DFT results

[r2SCAN shifted to the HSE06 gap] CmHSe (space group P-6m2): RI at 589 nm (polarization ⊥ c) = 2.97, index of refraction for c-polarized light (589 nm) = 2.99